Computed values

Crystal & Space group & Theory & N(E) within ~0.2 eV of E$_F$ [states/eV per atom] \\
\hline
TiRu4In & F-43m & AM05 & 1.141 \\